Simulation summary

Q: What does transition-state theory on r²SCAN+rVV10 give for the reaction Hf(NMe2)4 → Hf(NMe2)3* + NMe2* (Hf(NMe2)4 = tetrakis(dimethylamido)hafnium) at a full inhibitor layer of iodoethane (bound by EtI → C2H5* + I*; 2.7 per nm²) on clean Cu(111) (1.48 nm² slab cell, gas phase at 10 Pa) (remark: not checked against measurements; an unconfirmed saddle; the inhibitors move aside, over an unknown barrier; with estimated vibrations)?
A: The log10 of the frequency factor for reaction of the adsorbed molecule in s⁻¹ at 250 °C is 9.9 and the log10 of the rate constant from the adsorbed state in s⁻¹ at 250 °C is -6.0.

Task: estimate the LAK on r²SCAN geometries result for an O atom (bonded to 1 In and 3 Zn at 1.93 to 2.22 Å) in amorphous phase of In-Ga-Zn-O with 3:1:2 cation stoichiometry (quenched, defect-free, sample ID 6) (remark: such values missed their lab check; a learned potential made the glass).
Answer: ¹⁷O quadrupolar coupling constant C_Q -2.34 MHz

Q: What does r²SCAN+rVV10 give for the reaction Si-O + HF → Si-F + H-O of one molecule with one Si-O bond in methyl-terminated OSG (SiCOH) with Me/Si = 1.0 (Si22C22O33H66 cell) (at the saddle point, single site chosen for low TS energy (bond length 1.63 Å, attacked Si bound to 3 O and 1 C, leaving O bound to 2 Si at 132° to the reacting bond)) (remark: the glass is a bond-switching model; the highest of 2 saddles; a higher saddle may lie on the way)?
A: The imaginary normal-mode frequency with the remainder of the glass matrix immobilized is 251 cm-1, the leaving-group distance d(Si–O_lg) at the attacked Si is 1.77 Å, the r(Si_attacked–F_molecule) is 2.01 Å, the separation between the incoming molecule's F and the transferred H is 1.35 Å and the d(O_leaving–H_transferred) is 1.06 Å.

Task: estimate the binary-encounter-Bethe (BEB) theory on Hartree-Fock orbitals with an ωB97M-V threshold result for gaseous Si(NSi2H6) (name: (disilylamido)silicon) (remark: not checked against measurements).
Answer: electron collisional ionisation rate coefficient in a Maxwellian plasma with kT_e = 2 eV 1.2e-15 m³/s, electron collisional ionisation rate coefficient in a Maxwellian plasma with kT_e = 3 eV 5.9e-15 m³/s, electron collisional ionisation rate coefficient in a Maxwellian plasma with kT_e = 5 eV 2.7e-14 m³/s and electron collisional ionisation rate coefficient in a Maxwellian plasma with kT_e = 10 eV 1.2e-13 m³/s